Task: estimate the r2SCAN meta-GGA result for Mg4IrCu3 (P4/mmm).
Answer: shear modulus 33.3 GPa, Young's modulus 89.1 GPa, Poisson ratio 0.34, density 6.63 g/cm³, hydrostatic bulk modulus 92.8 GPa and universal anisotropy index 9.0

Q: What does r2SCAN meta-GGA give for LaRhPtAl2 (P4/nmm)?
A: The shear modulus is 38.1 GPa, the Young's modulus is 104 GPa, the Poisson ratio is 0.36, the density is 8.53 g/cm³, the hydrostatic bulk modulus is 125 GPa and the universal anisotropy index is 0.04.

Q: What does r2SCAN meta-GGA give for CaLaRhAu (Amm2)?
A: The shear modulus is 25.3 GPa, the Young's modulus is 67.4 GPa, the Poisson ratio is 0.33, the density is 8.13 g/cm³, the hydrostatic bulk modulus is 66.8 GPa and the universal anisotropy index is 0.19.

Q: What does r2SCAN+rVV10 give for C8H7NO6 (P2_1/m)?
A: The shear modulus is 9.6 GPa, the Young's modulus is 25.4 GPa, the Poisson ratio is 0.33, the density is 1.74 g/cm³, the hydrostatic bulk modulus is 19.0 GPa and the universal anisotropy index is 18.

Task: estimate the r2SCAN+rVV10 result for C6H8Cu2I2N2 (P-1).
Answer: shear modulus 6.5 GPa, Young's modulus 17.2 GPa, Poisson ratio 0.32, density 3.27 g/cm³, hydrostatic bulk modulus 14.6 GPa and universal anisotropy index 4.3

Q: What does r2SCAN+rVV10 give for C8H6Cl2Cu2N4 (P2_1/c)?
A: The shear modulus is 8.1 GPa, the Young's modulus is 21.6 GPa, the Poisson ratio is 0.33, the density is 2.38 g/cm³, the hydrostatic bulk modulus is 20.4 GPa and the universal anisotropy index is 7.4.

Task: estimate the r2SCAN meta-GGA result for TiVZn6 (P4/mmm).
Answer: shear modulus 54.9 GPa, Young's modulus 141 GPa, Poisson ratio 0.28, density 7.15 g/cm³, hydrostatic bulk modulus 106 GPa and universal anisotropy index 1.9

Task: estimate the r2SCAN meta-GGA result for Sr3Ag2Ga4 (C2/m).
Answer: shear modulus 17.5 GPa, Young's modulus 44.7 GPa, Poisson ratio 0.28, density 5.50 g/cm³, hydrostatic bulk modulus 20.5 GPa and universal anisotropy index 9.0

Task: estimate the r2SCAN+rVV10 result for La4AgTe2Se (P2/m).
Answer: shear modulus 24.7 GPa, Young's modulus 65.1 GPa, Poisson ratio 0.32, density 6.54 g/cm³, hydrostatic bulk modulus 59.7 GPa and universal anisotropy index 2.4

Q: What does r2SCAN+U+rVV10 give for NaW6CCl18 (P1)?
A: The shear modulus is 11.2 GPa, the Young's modulus is 27.6 GPa, the Poisson ratio is 0.24, the density is 4.71 g/cm³, the hydrostatic bulk modulus is 17.2 GPa and the universal anisotropy index is 0.07.

Task: estimate the r2SCAN+rVV10 result for Yb(OH)2Cl (Pnma).
Answer: shear modulus 36.5 GPa, Young's modulus 92.0 GPa, Poisson ratio 0.26, density 5.95 g/cm³, hydrostatic bulk modulus 60.4 GPa and universal anisotropy index 0.72

Q: What does r2SCAN+rVV10 give for C18H14MnN8O4 (P-1)?
A: The shear modulus is 5.9 GPa, the Young's modulus is 15.6 GPa, the Poisson ratio is 0.33, the density is 1.48 g/cm³, the hydrostatic bulk modulus is 10.5 GPa and the universal anisotropy index is 7.1.